Simulation summary

Formula & Symmetry & System & Functional & Remark & Result & lab value \\
\hline
CdMnAsCl & R3m & - & PET-OMat-S (machine-learned potential) & not the ground state & formation energy -0.3 eV per atom & - \\
Ta2Na2P3Cl3 & Amm2 & - & PBEsol & - & formation energy -0.6 eV per atom & - \\
BiSe & P63/mmc & - & PBEsol & - & density 8.969 g/cm³; mean distance to the nearest neighbour 3.044 Å; lattice constant a 3.842 Å; lattice constant c 8.341 Å; mean distance from the Bi site to its 6 nearest neighbours 3.044 Å & BiSe (hexagonal, P-3m1): density 8.4 g/cm³ \\
Ti2Zr2HfN5 & Immm & - & PET-OMat-S (machine-learned potential) & without LO-TO splitting & highest zone-center phonon frequency 574 cm⁻¹ & - \\
SnSe2 & - & nanosheet, ε_biax = +1.2% in plane & PBEsol & - & calculated band gap 0.8 eV & - \\
Ti4Si3Ge & P2/m & +2.4% biaxial strain in the (001) plane, other dimensions held & PW91 & - & density of states within about 0.2 eV of the Fermi level 0.550 states/eV per atom & - \\
PtMg2 & P6222 & (10-10) plane strained biaxially by -1% & PBEsol & - & volume 18 Å³ per atom & - \\
Ni2Co2SiGe & Pm & - & vdW-DF-cx & - & net magnetic moment 0.1 μB per atom & - \\